At the r²SCAN level, NiCu [Pnma] shows a magnitude of the Cu quadrupole coupling constant of 3.11 MHz and a highest zero-field quadrupole resonance frequency of the Cu nuclei of 1.65 MHz.
At the r²SCAN level, CaGeSi [P2/m] shows a ΔH_f of -0.49 eV/atom.
According to r2SCAN+rVV10, Bi3Se4 [C2/m] has a density of states at the Fermi level of 0.31 per eV per atom.
At the r2SCAN+U+rVV10 shifted to the HSE06 gap level, RbAgMnCl4 [P21/m] shows an E_onset (direct absorption, α = 1/μm) of 4.80 eV, a theoretical absorption onset relative to the band gap of 0.39 eV, an E_onset (direct absorption, α = 10/μm) of 5.74 eV, an α_dir(589 nm) of 0.00 per μm and a photovoltaic efficiency limit of a 0.5 μm film from direct optical transitions of 0.0 %.
According to r2SCAN+rVV10, C5H4LiNO3S [P-1] has a slope of E_g versus pressure of -44.5 meV/GPa, a theoretical change in band gap per unit volumetric strain of 0.84 eV, a theoretical logarithmic volume derivative of the minimum direct bandgap of 0.97 eV and a bulk modulus B of 18.9 GPa.
At the r²SCAN level, Co5Rh [Cmmm] shows a CIELAB lightness L* of 84, an a* value of 0.00, a CIE 1976 b* coordinate of 2 and a CIE 1976 a,b chroma of 2.
According to r2SCAN+U, ZnMn2F6 [Pnnm] has an effective mass of electrons of 0.53 m_0.
According to r²SCAN, Sr10Mg5W3Mo2O30 [I4/m] has an E_hull of 0.0 meV atom⁻¹, a cohesive energy per atom of 5.91 eV/atom, a theoretical density of 5.98 g/cm³ and a ΔE_f with SOC of -2.967 eV/atom.
According to r2SCAN+rVV10, C8H6Br2Cl2CuN4 [P21/c] has an effective mass of holes in the a direction of 1.0 m_0 and an effective hole mass parallel to b of 5.2 m_0.
According to r²SCAN, V4MoCr5 [P4/mmm] has a saturation magnetization of 0.25 T and a spin polarization at E_F of -62 %.
At the r²SCAN level, Pd15Zn4Sb [P4/mmm] shows a CIELAB lightness L* of 83, an a* value of -1, a CIE 1976 b* coordinate of 1 and a CIE 1976 a,b chroma of 1.
At the r²SCAN level, Mg6RhZn [I4/mmm] shows a mean Bader charge on magnesium atoms of 0.90 e, a mean Bader charge on rhodium atoms of -3.80 e and a mean Bader charge on zinc atoms of -1.59 e.